Simulation summary

Task: estimate the DFT (r2SCAN) result for Al3Pt2MgLa2 (space group Cm).
Answer: Mg-site Vzz 1.51 ×10²¹ V/m², asymmetry parameter of the electric field gradient at Mg 0.49, magnitude of the Mg quadrupole coupling constant 7.28 MHz and highest-frequency Mg NQR line 2.09 MHz

Q: What does r²SCAN+rVV10 give for Mn2RaAs2 (space group I4/mmm)?
A: The As-site Vzz is -1.28 ×10²¹ V/m², the asymmetry parameter of the electric field gradient at As is 0.00, the magnitude of the As quadrupole coupling constant is 9.66 MHz and the highest-frequency As NQR line is 4.83 MHz.

Task: estimate the r²SCAN+rVV10 result for Be(BH4)2 (space group C2/c).
Answer: Be-site Vzz -0.25 ×10²¹ V/m², asymmetry parameter of the electric field gradient at Be 0.50, magnitude of the Be quadrupole coupling constant 0.316 MHz, highest-frequency Be NQR line 0.165 MHz, B-site Vzz -1.00 ×10²¹ V/m² and asymmetry parameter of the electric field gradient at B 0.78

Task: estimate the r²SCAN+rVV10 result for C4H4N2O2 (space group Pbca).
Answer: O-site Vzz 17.2 ×10²¹ V/m², asymmetry parameter of the electric field gradient at O 0.91, magnitude of the O quadrupole coupling constant 10.7 MHz, highest-frequency O NQR line 2.86 MHz, N-site Vzz -7.37 ×10²¹ V/m² and asymmetry parameter of the electric field gradient at N 0.15